First-principles data

r²SCAN, of the electrons alone, at long wavelengths run on CsNbN₂ (space group I4̄2d) finished: index of refraction (n) = 2.554, double refraction = 0.002
r2SCAN meta-GGA run on LiCu₃S₈ (space group P4̄) finished: volume = 20.0 A^3/atom
r2SCAN meta-GGA run on Li₂GeS₃ (lithium metathiogermanate) (space group Cmc2₁) finished: magnetization M = 0.00 Bohr magnetons per atom
r²SCAN+rVV10, for the best-conducting or the mean polarisation run on BaZnI (space group P3̄m1) finished: photon energy at which the interband ε2 reaches 1 for the best-conducting or the mean polarization = 0.80 eV, lowest plasmon excitation energy (polarization-averaged or polarized along the best-conducting direction) = 2.37 eV
r²SCAN+rVV10 run on Li₃YPdBi₂ (space group R3m) finished: D_calc = 7.17 g/cm³, signed distance to the hull of all other phases (positive above) = 104 meV atom⁻¹, cohesive energy per atom = 3.38 eV/atom
r2SCAN meta-GGA run on La₂Hg₂Cd₁₂Zn₃ (space group R3̄m) finished: magnetization M = 0.00 Bohr magnetons per atom
DFT (PBEsol) run on Mg₂NbRhH₄ (space group P4/mmm) finished: magnetization M = 0.00 Bohr magnetons per atom
r²SCAN+rVV10 run on Hg₂AlF₅·2H₂O (space group I4cm) finished: magnetization M = 0.00 Bohr magnetons per atom
r2SCAN meta-GGA run on rutile-type silica finished: average effective mass of the heavier carrier = 1.30 m_0, ratio of the larger to the smaller of the average electron and hole effective masses = 2.87
r²SCAN+rVV10 run on InIO₄ (space group Cmcm) finished: shear modulus G = 49.8 GPa, E = 130 GPa
r²SCAN+rVV10 run on ThScInSn5 (space group P4/mmm), no spin finished: D_calc = 8.17 g/cm³, cohesive energy per atom = 4.18 eV/atom, density of states at the Fermi level = 0.585 per eV per atom
HSE06 hybrid DFT run on WSb₂O₇ (space group Pc) finished: theoretical band gap = 2.63 eV